At the DFT-LDA level, neutral V_{Ga} in ordered GaSb0.25As0.75 (P-43m) (supercell size: 32 atoms, reference: pure elements) (remark: doubtful: it includes the strain energy of another functional's geometry) shows an E_form of 3.20 eV.
At the r²SCAN level, neutral V_{Ta} in WTaS4 (P-6m2) (supercell size: 24 atoms, reference: pure elements) (remark: doubtful: it includes the strain energy of another functional's geometry) shows an E_form of 5.61 eV.
At the GGA-PBE level, neutral V_{Sn} in a sheet of ZrSnSe4 (supercell size: 36 atoms, reference: pure elements) (remark: doubtful) shows an E_form of 2.57 eV.
According to PET-OMat-S (machine-learned potential), neutral V_{C} (site 2 of 5) in ordered Sn0.2Si0.8C (P3m1) (supercell size: 40 atoms, reference: pure elements) has an E_form of 3.43 eV.
According to PBE+D3(BJ), a neutral Cu interstitial in chalcopyrite AgInSe2 (I-42d) (32-atom cell, from the pure elements) (remark: doubtful: it includes the strain energy of another functional's geometry) has an E_form of 1.45 eV.
According to r²SCAN, neutral V_{As} in CuPt-type GaAs0.5Sb0.5 (supercell size: 28 atoms, reference: pure elements) has an E_form of 3.02 eV.
At the PET-OMat-S (machine-learned potential) level, neutral V_{Pt} in FePt2Ni (P4/mmm) (supercell size: 32 atoms, reference: pure elements) shows an E_form of 1.94 eV.
At the vdW-DF-cx level, neutral Se_{S} (next to 3 Zn) in ordered Pb3ZnS1.5Se2.5 (Pm) (supercell size: 32 atoms, reference: pure elements) (remark: doubtful: it includes the strain energy of another functional's geometry) shows an E_form of 0.31 eV.
According to GGA-PBE, neutral Pt_{Sc} in L12 ScPt3 (Pm-3m) (32-atom simulation cell, Pt-rich chemical potentials) has an E_form of 0.42 eV.
According to PBE+D3(BJ), neutral Ga_{Al} (site 2 of 5) in GaAl5N6 (Cm) (supercell size: 36 atoms, reference: pure elements) (remark: doubtful: it includes the strain energy of another functional's geometry) has an E_form of 1.92 eV.
At the PET-OMat-S (machine-learned potential) level, neutral V_{Ni} in TiNi2Al3 (P-3m1) (supercell size: 24 atoms, reference: pure elements) shows an E_form of 1.36 eV.
At the GGA-PBE level, a neutral Zn vacancy (site 1 of 2) in MgZn4O5 (R-3m) (40-atom cell, from the pure elements) shows an E_form of 4.29 eV.
At the GGA-PBEsol level, neutral V_{O} (site 2 of 4) in ordered Mg0.5Cd0.25Zn0.25O (Pmm2) (supercell size: 32 atoms, reference: pure elements) shows an E_form of 5.03 eV.
At the vdW-DF level, neutral V_{Mo} (site 3 of 3) in Mo3TaS6Se2 (P3m1) (supercell size: 36 atoms, reference: pure elements) (remark: doubtful: it includes the strain energy of another functional's geometry) shows an E_form of 6.07 eV.
At the GGA-PBEsol level, a neutral Si vacancy (site 1 of 7) in Sn3Si7 (Cm) (30-atom cell, Sn-rich) (remark: doubtful) shows an E_form of 1.51 eV.
According to PBEsol+D3, a neutral S vacancy (next to 4 Cd) in Cd2HgS3 (P3m1) (under -1% of biaxial strain in the (0001) plane ({111} on the underlying cubic axes), 24-atom cell, from the pure elements) (remark: doubtful: it includes the strain energy of another functional's geometry) has an E_form of 3.58 eV.
According to PET-OMat-S (machine-learned potential), neutral V_{Ge} (site 3 of 5) in ordered Ge2.5Si0.5N4 (Pm) (supercell size: 28 atoms, reference: pure elements) has an E_form of 8.87 eV.
At the GGA-PBEsol level, neutral In_{i} in InAl2Sb3 (P3m1) (supercell size: 36 atoms, reference: pure elements) (remark: doubtful) shows an E_form of 1.56 eV.
According to GGA-PBE, a neutral Si-on-Fe antisite in Co2FeSi (Fm-3m) (32-atom cell, from the pure elements) has an E_form of -0.32 eV.
According to MACE-MPA-0 (machine-learned potential), a neutral H interstitial in alpha-cristobalite SiO2 (P41212) (24-atom cell, Si-rich) has an E_form of 2.38 eV.
At the GGA-PBEsol level, neutral Si_{Ge} in GeSi3C3Sn (Cm) (supercell size: 32 atoms, reference: pure elements) shows an E_form of -0.13 eV.
According to PBE+D3(BJ), neutral Ge_{Sn} in ordered Sn0.5Ge0.5Se2 (P-3m1) (supercell size: 36 atoms, reference: pure elements) has an E_form of 0.66 eV.
According to MACE-MPA-0 (machine-learned potential), neutral V_{Ga} in GaBAs2 (R3m) (supercell size: 28 atoms, reference: pure elements) has an E_form of 0.98 eV.
At the PW91 level, a neutral Al interstitial in GaAl6Sb7 (I-4m2) (28-atom cell, from the pure elements) (remark: doubtful: it includes the strain energy of another functional's geometry) shows an E_form of 2.33 eV.